Task: estimate the ωB97X-D3(BJ) result for gaseous Hf(CF3)(NMe2)3⁻ (doublet, anion of: tris(dimethylamido)(trifluoromethyl)hafnium) (remark: the ion is at best metastable).
Answer: hafnium–carbon distance (centre to ligand) 2.447 Å, smallest hafnium–nitrogen internuclear separation (central atom to ligand) 2.065 Å, maximum centre-to-ligand Hf–N distance 2.118 Å, minimum C-Hf-N angle 92 deg, largest angle subtended at Hf by C and N 154 deg and smallest angle between two Hf–N bonds at the same Hf atom 98 deg